Calculations on an O atom (of a hydroxyl; neighbours Ga at 2.02 Å (which has 5 O), In at 2.17 Å (6 O), Zn at 2.23 Å (4 O); H at 0.969 Å; 0.97 Å from the defect) at interstitial H (charge -1; as a hydroxyl; nearest metals Ga at 2.5 Å, Zn at 2.7 Å, In at 2.7 Å, Ga at 3.0 Å and In at 3.0 Å) in amorphous In-Ga-Zn oxide (In:Ga:Zn = 1:4:1) with LAK ΔSCF on r²SCAN geometries (remark: a learned potential made the glass; it may ionize in a larger cell; metals trap two of the electrons, and in HSE06 such forms are almost never as stable as charge +1; includes a lasting rearrangement of the glass; without the cell's charged background, about 0.2 eV higher per unit of positive charge) yield a core-level O 1s binding-energy shift (relative to its element's mean in the defect-free film) of 1.64 eV.
With HSE06 ΔSCF on r²SCAN geometries, we obtain for an O atom (neighbours Ga at 1.88 Å (which has 4 O), Ga at 1.92 Å (4 O), In at 2.21 Å (5 O), In at 2.38 Å (5 O); 2.46 Å from the defect) at an O vacancy holding one H (charge +1; as H on metal; the missing O was bonded to 1 In, 2 Ga and 1 Zn; nearest metals Ga at 1.9 Å, In at 2.4 Å, Zn at 2.5 Å, Ga at 2.6 Å and Ga at 3.5 Å) in amorphous mixed oxide of indium, gallium and zinc in the atomic proportions 3:2:1 (remark: not checked against measurements; a learned potential made the glass; without the cell's charged background, about 0.2 eV higher per unit of positive charge) a core-level O 1s binding-energy shift (relative to its element's mean in the defect-free film) of 1.35 eV.
Calculations on an O atom (bonded to 3 Al at 1.70 to 1.93 Å; 5.0 Å from the defect's centre; 5.2 Å into the amorphous Al2O3 from the interface) at an O vacancy (charge 0; 0.8 Å into the amorphous Al2O3 from the interface) in a stack of Al<sub>2</sub>O<sub>3</sub>/In<sub>0.5</sub>Ga<sub>0.5</sub>As(001) stack (cation-terminated substrate) with r²SCAN ΔSCF on HSE06 geometries (remark: atoms' shifts narrowly missed their lab check; one small model of the interface; the alloy is an ordered stand-in; atoms move off their sites) yield a core-level O 1s binding-energy shift (relative to the mean line inside the amorphous Al2O3 without the defect) of -0.26 eV.
With HSE06 ΔSCF, we obtain for an O atom (bonded to 1 H at 1.02 Å and 2 Ga at 1.86 to 2.02 Å; bonded to the added H; 4.2 Å into the amorphous InGaZnO4 from the interface) at a Ga vacancy with added H (charge -2; 3.0 Å into the amorphous InGaZnO4 from the interface) in a stack of amorphous InGaZnO<sub>4</sub> with an amorphous SiO<sub>2</sub> overlayer (remark: atoms' shifts narrowly missed their lab check; one small model of the interface; includes a wider rearrangement of the stack) a core-level O 1s binding-energy shift (relative to the mean line inside the amorphous InGaZnO4 without the defect) of 0.76 eV.
Calculations on an O atom (bonded to C and Ti, and to Al of the surface; O-C 1.44 Å, O-Ti 1.99 Å, O-surface Al 1.89 Å) of intact adsorbed Ti(OiPr)4 on amorphous Al2O3 with 7.2 OH per nm² (coverage 0.45 per nm²) with PBEsol ΔSCF on r²SCAN+rVV10 geometries (remark: not checked against measurements; one small patch, and a learned potential made the glass; the surface is metastable, as it has a lower form; a bond of the surface opens) yield a core-level O 1s binding-energy shift (relative to O bonded to C and Ti in gaseous Ti(OiPr)4) of 0.42 eV.
Calculations on an O atom (in C4H12NOSi; bonded to H and Si; accepting an H bond from O, donating an H bond to O) of the adsorbed product of the step O-SiH2(NHtBu)* + OH → O-SiH(NHtBu)(OH)* + H (earlier: SiH2(NHtBu)2 binds at O-H and loses NHtBu as tBuNH2) on α-cristobalite SiO<sub>2</sub>(101) surface with 4.9 single silanol groups per nm² (adsorbed at a surface density of 0.61 × 10¹⁴ per cm²) with HSE06 ΔSCF on r²SCAN+rVV10 geometries (remark: not checked against measurements; the product may have lower forms) yield a core-level O 1s binding-energy shift (relative to O bonded to 2 H in gaseous H2O) of -1.89 eV.
Calculations on an O atom (neighbours Ga at 1.88 Å (which has 4 O), Zn at 2.01 Å (4 O), Zn at 2.04 Å (4 O), Zn at 2.07 Å (4 O); 3.14 Å from the defect) at an O vacancy (charge +2; the missing O was bonded to 2 Ga and 1 Zn; nearest metals Ga at 3.0 Å, Zn at 3.0 Å, Ga at 3.0 Å, Ga at 3.0 Å and Ga at 3.7 Å) in a-GaZnO (Ga:Zn = 1:1) with LAK ΔSCF on r²SCAN geometries (remark: not checked against measurements; a learned potential made the glass; includes a lasting rearrangement of the glass; without the cell's charged background, about 0.2 eV higher per unit of positive charge) yield a core-level O 1s binding-energy shift (relative to its element's mean in the defect-free film) of 0.46 eV.
Calculations on an O atom (bonded to C, and to Ti of the surface) of intact adsorbed HCOOH on fluorinated anatase TiO<sub>2</sub> (101), terminal F density 5.2 nm⁻², bridging F density 5.2 nm⁻² (adsorbed at a surface density of 0.86 × 10¹⁴ per cm²) with PBEsol ΔSCF on r²SCAN+rVV10 geometries (remark: not checked against measurements) yield a core-level O 1s binding-energy shift (relative to O bonded to C in gaseous HCOOH) of 0.37 eV.